Calculated properties

With DFT-PBEsol, we obtain for tetragonal PdBa3O4 in I4/mmm a C33 of 113.8 GPa, a C44 of 11.17 GPa and a Poisson's ratio from the Hill-averaged bulk and shear moduli of 0.337.
Calculations on Pd4Au4Ge in I4/mmm with HSE12s yield an atomic volume of 16.4 Å³ per atom.
With DFT-PBEsol, we obtain for tetragonal CdSiN2 in I-42d (under biaxial strain of -2.4% in the (001) plane) an atomic volume of 11.6 Å³ per atom.
With r2SCAN+SOC, we obtain for rhombohedral Sr4K in R-3m a DOS within ~0.2 eV of EF of 1.210 states/eV per atom.
With DFT-r2SCAN, we obtain for CaO2 in Pna21 a maximum first-shell bond length around calcium of 2.448 Å.
With rVV10, we obtain for monoclinic Bi2S2Te in C2/m (+1.5% uniaxial strain parallel to [100]) (remark: doubtful: it relaxed to a cell whose proportions differ from the given one's by over 8%) a lowest optical phonon frequency at Γ (imaginary shown as negative) of 42.22 cm⁻¹.
With DFT-PBEsol, we obtain for orthorhombic ordered HfTa0.5Nb0.5C2 in Cmmm a ρ(300 K) of 17.1 micro-ohm cm.
With DFT-HSE06, we obtain for rhombohedral La2Ca3 in R-3m a calculated bandgap energy of 0.00 eV.
With MACE-MPA-0 (machine-learned potential), we obtain for rhombohedral ordered Cs1.5Li1.5Bi in R-3m a GH of 3.73 GPa, an aggregate Young's modulus Y (VRH) of 10.09 GPa, a C11 of 20.53 GPa, a C12 of 8.62 GPa, a C13 of 7.42 GPa and a C33 of 16.32 GPa.
Calculations on monoclinic AlGaS2Se in Cm (under biaxial strain of +0.5% in the (100) plane) with QSGW yield a calculated bandgap energy of 3.91 eV.
With DFT-PBEsol, we obtain for BaAlGeF in P4/nmm a formation energy of -1.75 eV per atom.
With TPSS, we obtain for hexagonal AlNbZrC in P-6m2 a DOS within ~0.2 eV of EF of 0.384 states/eV per atom and a relative energy E_rel (reference: P63mc structure) of 5.09 meV/atom.